Formula & Case & Method & Remark & Result \\
\hline
amorphous InGaZnO4 of low density (4.75 g/cm³) & Ga atom (bonded to 5 O at 1.85 to 2.15 Å), defect-free, quenched sample 8 & LAK on r2SCAN geometries & such values missed their lab check; a learned potential made the glass & nuclear quadrupole coupling constant C_Q of ⁷¹Ga -24.3 MHz \\
a-Ga₂O₃ & Ga atom (bonded to 4 O; to 5 O without the defect; 3.89 Å from the defect) at interstitial H (charge -1; as H on metal; nearest metals Ga at 1.6 Å, Ga at 2.3 Å, Ga at 2.6 Å, Ga at 2.7 Å and Ga at 3.1 Å) & LAK on r2SCAN geometries & such values missed their lab check; a learned potential made the glass; usually not the lowest form at this charge; includes a lasting rearrangement of the glass & nuclear quadrupole coupling constant C_Q of ⁷¹Ga -17.1 MHz \\
amorphous In-Ga-Zn oxide (In:Ga:Zn = 1:2:1) & Ga atom (neighbours O at 1.82, 1.85 and 1.86 Å; H at 1.65 Å; nearest metal Ga at 2.98 Å; 1.65 Å from the defect) at an O vacancy holding one H (charge +1; as H on metal; the missing O was bonded to 1 In and 2 Ga; nearest metals Ga at 1.8 Å, In at 1.9 Å, Ga at 2.2 Å, Ga at 3.6 Å and Ga at 3.7 Å) & LAK on r2SCAN geometries & such values missed their lab check; a learned potential made the glass; includes a lasting rearrangement of the glass & nuclear quadrupole coupling constant C_Q of ⁷¹Ga -17.4 MHz; EFG asymmetry parameter η 0.73 \\
amorphous In-Ga-Zn oxide (In:Ga:Zn = 1:3:2) & Ga atom (bonded to 4 O at 1.82 to 1.89 Å), defect-free, quenched sample 3 & r2SCAN with semicore states & such values missed their lab check; a learned potential made the glass & nuclear quadrupole coupling constant C_Q of ⁷¹Ga -19.0 MHz \\
amorphous oxide with a metal composition of In:Ga:Zn = 2:1:1 & Ga atom (bonded to 4 O; 2.78 Å from the defect) at an O vacancy holding one H (charge +1; as H on metal; the missing O was bonded to 2 In and 1 Ga; nearest metals In at 2.1 Å, In at 2.1 Å, Ga at 2.8 Å, Zn at 3.7 Å and Ga at 3.9 Å) & LAK on r2SCAN geometries & such values missed their lab check; a learned potential made the glass; includes a lasting rearrangement of the glass & nuclear quadrupole coupling constant C_Q of ⁷¹Ga -13.5 MHz \\